Calculated properties

H-covered Si(001)-2×1 with unrebonded SB steps, reaction SiH3(g) + H* → SiH4(g) (abstraction by a radical) at a surface Si atom at a step's edge, 4.73 nm² cell
functional: transition-state theory on rev-vdW-DF2//r2SCAN+rVV10
remark: r2SCAN+rVV10 missed its lab check on barriers; a barrierless path may exist
log10 of the rate of crossing the barrier in s⁻¹ (from the gas at 1 Torr, per free site, 600 °C): 4.7
log10 of the rate of crossing the barrier in s⁻¹ (from the gas at 1 Torr, per free site, 800 °C): 4.6
log10 of the rate of crossing the barrier in s⁻¹ (from the gas at 1 Torr, per free site, 1000 °C): 4.6

α-cristobalite SiO2(101) at a single-silanol coverage of 4.9 groups/nm², etch step (*O)Si(OH)3 + H2O(g) → *OH + Si(OH)4(g) (H2O breaking the last Si-O back bond; once the site has reacted with 2 H2O), 1.63 nm² cell
functional: transition-state theory on HSE06-D3(BJ)//r2SCAN+rVV10
remark: r2SCAN+rVV10 missed its lab check on barriers; a higher saddle may lie on the way
log10 of the rate of crossing the barrier in s⁻¹ (from the gas at 1 Torr, per free site, 250 °C): -8.1
log10 of the rate of crossing the barrier in s⁻¹ (from the gas at 1 Torr, per free site, 600 °C): -4.0
log10 of the rate constant of crossing the barrier in s⁻¹ (from the adsorbed state, 25 °C): -16.1
log10 of the rate constant of crossing the barrier in s⁻¹ (from the adsorbed state, 250 °C): -3.6
log10 of the rate constant of crossing the barrier in s⁻¹ (from the adsorbed state, 600 °C): 3.0

bare WC(0001), ending in W, etch step CH3F(g) → CH2 (on 3 W) + F (on 1 W) + H (on 3 W) (CH3F breaking its C-F bond), 0.88 nm² cell
functional: transition-state theory on r2SCAN+rVV10
remark: not checked against measurements; the saddle may be that of another motion
log10 of the rate of crossing the barrier in s⁻¹ (from the gas at 1 Torr, per free site, 25 °C): -3.0
log10 of the rate of crossing the barrier in s⁻¹ (from the gas at 1 Torr, per free site, 250 °C): -0.9
log10 of the rate of crossing the barrier in s⁻¹ (from the gas at 1 Torr, per free site, 600 °C): 0.5
log10 of the rate constant of crossing the barrier in s⁻¹ (from the adsorbed state, 25 °C): 0.3
log10 of the rate constant of crossing the barrier in s⁻¹ (from the adsorbed state, 250 °C): 5.2
log10 of the rate constant of crossing the barrier in s⁻¹ (from the adsorbed state, 600 °C): 8.0

4H-SiC(0001) with single-bilayer steps and hydrogen passivation everywhere but the reaction site, reaction C2H2(g) → C2H2* (addition to dangling bonds; one C atom bonds to each site) at an atom of a step's edge and a top atom bonded to it (bare C and bare Si), 2.62 nm² cell
functional: transition-state theory on rev-vdW-DF2//r2SCAN+rVV10
remark: r2SCAN+rVV10 missed its lab check on barriers
log10 of the rate of crossing the barrier in s⁻¹ (from the gas at 1 Torr, per free site, 1100 °C): 4.3
log10 of the rate of crossing the barrier in s⁻¹ (from the gas at 1 Torr, per free site, 1350 °C): 4.1
log10 of the rate of crossing the barrier in s⁻¹ (from the gas at 1 Torr, per free site, 1600 °C): 4.0

clean Ge(001)-2×1, reaction Si2H6(g) → Si2H5* + H* (dissociative adsorption; Si2H5 goes to the Ge atom and H to the Si atom) at the two atoms of one dimer (bare Ge and bare Si), 2.56 nm² cell
functional: transition-state theory on r2SCAN+rVV10
remark: this method missed its lab check on barriers
log10 of the rate of crossing the barrier in s⁻¹ (from the gas at 1 Torr, per free site, 300 °C): 3.6
log10 of the rate of crossing the barrier in s⁻¹ (from the gas at 1 Torr, per free site, 400 °C): 3.3
log10 of the rate of crossing the barrier in s⁻¹ (from the gas at 1 Torr, per free site, 500 °C): 3.1
log10 of the rate constant of crossing the barrier in s⁻¹ (from the adsorbed state, 300 °C): 9.6
log10 of the rate constant of crossing the barrier in s⁻¹ (from the adsorbed state, 400 °C): 9.9
log10 of the rate constant of crossing the barrier in s⁻¹ (from the adsorbed state, 500 °C): 10.2

clean germanium (001) surface with a 2×1 reconstruction, reaction Si3H8(g) → Si2H5* + SiH3* (dissociative adsorption; the two halves go to facing atoms of two dimer rows) at whichever two nearby dimer atoms give the lowest path (bare Ge and bare Ge), 2.56 nm² cell
functional: transition-state theory on rev-vdW-DF2//r2SCAN+rVV10
remark: r2SCAN+rVV10 missed its lab check on barriers
log10 of the rate of crossing the barrier in s⁻¹ (from the gas at 1 Torr, per free site, 300 °C): -0.7
log10 of the rate of crossing the barrier in s⁻¹ (from the gas at 1 Torr, per free site, 400 °C): -0.6
log10 of the rate of crossing the barrier in s⁻¹ (from the gas at 1 Torr, per free site, 500 °C): -0.4
log10 of the rate constant of crossing the barrier in s⁻¹ (from the adsorbed state, 300 °C): 6.3
log10 of the rate constant of crossing the barrier in s⁻¹ (from the adsorbed state, 400 °C): 7.1
log10 of the rate constant of crossing the barrier in s⁻¹ (from the adsorbed state, 500 °C): 7.8

β-Si3N4(0001) with mixed NH2 (6.0 per nm²) and NH (6.0 per nm²) termination, reaction N-H* + ZrCl4 → N-ZrCl3* + HCl (first ligand exchange), 1.50 nm² cell
functional: transition-state theory on rev-vdW-DF2//r2SCAN+rVV10
remark: r2SCAN+rVV10 missed its lab check on barriers; a higher saddle may lie on the way; the products lie above the transition state
log10 of the rate of crossing the barrier in s⁻¹ (from the gas at 1 Torr, per free site, 300 °C): 2.7
log10 of the rate of crossing the barrier in s⁻¹ (from the gas at 1 Torr, per free site, 400 °C): 2.4